First-principles data

Formula; Symmetry; Case; Method; Result; measured
ordered NbSe0.5S0.5; P-6m2; -; DFT-r2SCAN; formation energy per atom -0.87 eV per atom; -
AgSi2As3; Cmc21; (010) surface; DFT-r2SCAN; surface formation energy 0.50 J/m^2; -
Sc3IrSe3; Pm-3m; -; DFT-r2SCAN; net magnetic moment μ 0.00 μ_B/atom; -
AcAl2N3; Cmc21; -; DFT-r2SCAN; average volume per atom 13.6 Å^3/atom; -
Cs2NaGaOS2; P21/c; -; DFT-r2SCAN; bulk elastic modulus 19 GPa; -
LaSn6Ru3IrTe6; R3; -; DFT-r2SCAN; "mass density 8.37 g/cm3; energy relative to the most stable decomposition products 158 meV/atom; E_coh per atom 4.10 eV per atom"; -
Cd2AuAlS4; I-42m; (001) surface; DFT-r2SCAN; surface formation energy 0.47 J/m^2; -
Pd3Se2; R32; -; DFT-r2SCAN; average volume per atom 18.9 Å^3/atom; -
NiH2; Fm-3m; -; DFT-r2SCAN; "mass density 6.18 g/cm3; E_coh per atom 3.05 eV per atom; D(E_F) 0.043 per eV per atom"; -
La5Ru4P4O6; I4/mmm; -; DFT-r2SCAN; average volume per atom 17.6 Å^3/atom; -
LaMn3; Pm; -; DFT-r2SCAN; "maximum magnetic moment on an individual atom 3.91 μB; saturation magnetisation μ_0M_s 0.06 T; modulus of the electron spin polarization P(E_F) 6 %; energy gain of the FM state over the most stable alternative spin configuration -112 meV per magnetic atom"; -
c-Zr3N4; I-43d; -; DFT-r2SCAN; "mass density 7.04 g/cm3; energy relative to the most stable decomposition products 61 meV/atom; E_coh per atom 6.92 eV per atom"; density = 7.15 g/cm³ (cubic (c-Zr3N4))
BiBeSiBO6; Pca21; -; MPB, on r2SCAN with the gap of HSE06; shortest anomalous-dispersion wavelength λ_min of a waveguide 663 nm; -
LiPrO2; P21/c; -; DFT-r2SCAN; formation energy per atom -2.97 eV per atom; -
YTaB4; P6/mmm; -; DFT-r2SCAN; net magnetic moment μ 0.00 μ_B/atom; -
Cu2In3Sn; Fmm2; (110) surface; DFT-r2SCAN; WF 4.06 eV; -